Computed values

Ca3RuGa3Ge2 [P-62m] by r2SCAN → electric field gradient V_zz at Ge -15.4 ×10²¹ V/m², asymmetry parameter of the electric field gradient at Ge 0.00, Ge quadrupolar coupling constant C_Q (absolute value) 73.2 MHz, maximum germanium nuclear quadrupole resonance (NQR) frequency 12.2 MHz
Li4SeO5 [C2/c] by r2SCAN → electric field gradient V_zz at Se -2.69 ×10²¹ V/m², asymmetry parameter of the electric field gradient at Se 0.37